DFT results

At the HISS level, the (001) surface of CmAs (Fm-3m) (11.6 Å film) shows a N(E) within ~0.2 eV of EF of 0.055 states/eV per atom, a spin polarization near EF of 94.21 % and a maximum site-projected spin moment of 6.838 μB.
At the DFT (PBEsol) level, the (10-10) surface of U3O8 (P-62m) (17.6 Å film) shows a maximum site-projected spin moment of 0.722 μB.
According to HSE06 hybrid DFT, CsTiSe2 (C2/c) has a mass per unit volume of 3.837 g/cm3, a ⟨dNN⟩ of 2.801 Å, a lattice parameter a of 7.960 Å, a unit-cell edge length b of 13.05 Å, a lattice parameter c of 6.092 Å and a β angle of the conventional unit cell of 112.1 degrees.
At the r2SCAN meta-GGA level, Sr-site Ca (CaSr) (5-fold site) in Sr5InGa5 intermetallic (P-6m2) (on 1 of 15 sublattice sites) shows a substitution energy E_sub of -0.09 eV.
At the r²SCAN+D3(BJ)-ATM level, a neutral N vacancy (site 2 of 3) in Al4N3P (Pm) (32-atom cell) shows a net μ_spin per cell of 1 μB and a maximum site-projected spin moment of 0.078 μB.
At the r²SCAN+SOC level, IrCuAl2 intermetallic (Fm-3m) shows a N(E) within ~0.4 eV of EF of 0.358 states/eV per atom.
According to DFT (PBEsol), the (11-20) facet of ScPtNiGa intermetallic (P-6m2) (4.1 Å thick film) has a surface energy per unit area of 1.66 J/m2.
At the r2SCAN meta-GGA level, the (11-20) facet of KICl2 (potassium iododichloride) (P63/mmc) (10.0 Å thick film) shows an ionization potential (IP) of 6.17 eV.